Computed values

AM05 run on monoclinic Fe₃Ni₂ [#12] finished: calculated band gap = 0.00 eV
evGW@r2SCAN run on monoclinic AlSiTe₃ [#12], +0.5% (001) biaxial strain finished: calculated band gap = 1.97 eV
hybrid DFT (HSE06) run on cubic SrSnH₆ [#225] finished: calculated band gap = 2.60 eV
DSH run on cubic Au₃VSe₄ [#215], +1.5% (110) biaxial strain finished: calculated band gap = 1.50 eV